compound; space group; system; method; remark; result
Hf2B3; Cmcm; beryllium interstitial; r2SCAN; with one B atom pushed out of its site; volume occupied by a single inserted Be atom 11.4 Å3
Ni4ScGe2; P42/mnm; beryllium interstitial; r2SCAN; -; "volume occupied by a single inserted Be atom 7.8 Å3; change in total magnetization of the cell upon insertion of one Be atom 0.00 μ_B"
SnGa4Sb2Te; I-42m; beryllium interstitial; r2SCAN+rVV10; -; "volume occupied by a single inserted Be atom 17.6 Å3; change in total magnetization of the cell upon insertion of one Be atom 0.00 μ_B"
beta-Si3N4; P63/m; interstitial Be; r2SCAN; -; "volume occupied by a single inserted Be atom 2.6 Å3; change in total magnetization of the cell upon insertion of one Be atom 0.00 μ_B"
ScGdO2; R-3m; beryllium interstitial; r2SCAN; -; "volume occupied by a single inserted Be atom 6.1 Å3; change in total magnetization of the cell upon insertion of one Be atom 0.06 μ_B"
Ru2Lu2O7; Fd-3m; beryllium interstitial; r2SCAN; -; "volume occupied by a single inserted Be atom 9.7 Å3; change in total magnetization of the cell upon insertion of one Be atom 0.20 μ_B"
ordered Mg0.2Zn0.8Te; P3m1; beryllium interstitial; r2SCAN+rVV10; -; "volume occupied by a single inserted Be atom 6.4 Å3; change in total magnetization of the cell upon insertion of one Be atom 0.00 μ_B"
WTa; Fd-3m; beryllium interstitial; r2SCAN; -; "volume occupied by a single inserted Be atom 12.0 Å3; change in total magnetization of the cell upon insertion of one Be atom 0.00 μ_B"
Ni31Si12; P321; interstitial Be; r2SCAN; with one Ni atom pushed out of its site; volume occupied by a single inserted Be atom 8.0 Å3
luzonite-type In0.75Ga0.25As; P-43m; beryllium interstitial; r2SCAN+rVV10; -; "volume occupied by a single inserted Be atom 19.0 Å3; change in total magnetization of the cell upon insertion of one Be atom 0.39 μ_B"
Mn4Si7; P-4c2; beryllium interstitial; r2SCAN; -; "volume occupied by a single inserted Be atom 8.3 Å3; change in total magnetization of the cell upon insertion of one Be atom 0.18 μ_B"
InMg2SbN4; Pmn21; beryllium interstitial; r2SCAN; -; "volume occupied by a single inserted Be atom 15.3 Å3; change in total magnetization of the cell upon insertion of one Be atom 0.00 μ_B"
Ni3Si; Pm-3m; interstitial Be; r2SCAN; -; "volume occupied by a single inserted Be atom 11.0 Å3; change in total magnetization of the cell upon insertion of one Be atom 0.00 μ_B"
ordered InAs0.875P0.125; F-43m; beryllium interstitial; r2SCAN+rVV10; -; "volume occupied by a single inserted Be atom 18.6 Å3; change in total magnetization of the cell upon insertion of one Be atom 0.00 μ_B"
Sr3Mg4Si4; Immm; interstitial Be; r2SCAN; -; "volume occupied by a single inserted Be atom 23.2 Å3; change in total magnetization of the cell upon insertion of one Be atom 0.00 μ_B"
Ti3NiAl2C; Fd-3m; interstitial Be; r2SCAN; -; "volume occupied by a single inserted Be atom 3.0 Å3; change in total magnetization of the cell upon insertion of one Be atom 0.00 μ_B"